First-principles data

According to r2SCAN+SOC, cubic IrRhZnSn (110) in F-43m, cubic (8.8 Å film) has an E_vac − EF of 4.87 eV.
According to r²SCAN, Bi substituting for Ti in Ti2GaN in P63/mmc (1 in 16) has a unit cell dimension a of 3.021 Å, a length of lattice vector c of 13.62 Å, an average distance from the impurity site to the 3 nearest atoms of 2.674 Å and a change in cell volume per atom of 4.415 %.
According to r2SCAN+SOC, the (110) surface of RhIn2 in Fm-3m (11.1 Å film) has an electronic DOS in a window of about ±0.2 eV centered on the Fermi energy of 0.494 states/eV per atom.
According to r2SCAN+D3(BJ), F(i)^0 in rhombohedral ordered Sc0.4Ga0.4Al0.2N in R3m, rhombohedral (40-atom cell) (remark: doubtful: the cell, or its vacuum, may be too small for this result) has a calculated widest band gap in the vicinity of the Fermi level of 0.866 eV.